Q: What does PBEsol give for B2NP in #156 (strained +3.6% in shear between [11-20] and [1-100])?
A: The transverse speed of sound in a polycrystal is 7.650 km/s and the elastic Debye temperature is 1219 K.

Q: What does PBE give for B20 PtAl in #198 (at a pressure of 3 GPa)?
A: The density of states within about 0.2 eV of the Fermi level is 0.162 states/eV per atom.

Task: estimate the PBEsol result for Cu2Al3 in #164.
Answer: resistivity at 300 K 7.4 μΩ cm

Q: What does LDA give for B1 strontium sulfide?
A: The bulk modulus is 58 GPa.
Experiment gives it a bulk modulus of 58 GPa.